Compound, Symmetry, Case, Method, Result
Mg3WPt12, P4/mmm, -, optB86b-vdW, density of states N(E) averaged over approximately E_F ± 0.4 eV 0.706 states/eV per atom
Bi2Te3, -, "neutral Te vacancy (site 3 of 3) in a sheet, 30-atom cell", HSE12, CBM depth below vacuum 3.98 eV